rev-vdW-DF2 predicts that the reaction Ni(tmeda)(CH3)Cl* → Ni(tmeda)Cl* + CH3* on Al-terminated Ni2Al3(10-11) (tmeda: tetramethylethylenediamine) has a Ni-C distance in the transition state (breaking bond) of 3.40 Å, a magnitude of the transition state's imaginary frequency (rigid slab) of 145 cm-1, a net Bader charge on the adsorbate in the transition state of -2.93 e and a zero-point correction to the forward barrier of -0.04 eV.